First-principles data

Q: What does BEEF-vdW give for the (100) CuPtW surface (P4/nmm, no. 129) (4.1 Å film)?
A: The density of states within about 0.2 eV of the Fermi level is 0.784 states/eV per atom.

Q: What does r²SCAN+SOC give for the (0001) CuPd3 surface (P63/mmc, no. 194) (11.1 Å film)?
A: The density of states within about 0.2 eV of the Fermi level is 1.198 states/eV per atom.